Computed values

| Compound | System | Method | Remark | Barrier height ΔE‡ relative to the infinitely separated molecule and glass [eV] |
|---|---|---|---|---|
| non-crystalline SrTiO3 | reaction Sr-O + H2O → Sr-OH + H-O of one molecule with one Sr-O bond, at one 2.63 Å bond chosen for a low-lying TS, where the attacked Sr has 7 O neighbors and the leaving O has 1 Ti and 3 Sr, at 90°, 118° and 145° to the bond | PBE0-D3(BJ) on r2SCAN+rVV10 geometries | barely checked against measurements; a learned potential made the glass; other bonds change too; probably about 0.2 eV too low, to judge by coupled cluster on molecules; the search is unsure in glasses with a metal; the attacked bond doesn't fully break | -1.02 |